Simulation summary

With r2SCAN+rVV10, we obtain for orthorhombic C₃H₂₀N₄Te₁₀ in Fmm2 an atomic volume of 18.5 Å³/atom. With r2SCAN, we obtain for hexagonal NaGaAsH in P6₃mc a crystallographic density Dx of 3.819 g/cm³, an average nearest-neighbor distance of 2.035 Å, a unit cell dimension a of 3.968 Å, a length of lattice vector c of 10.76 Å and an average distance from the As site to its 3 nearest neighbors of 2.454 Å.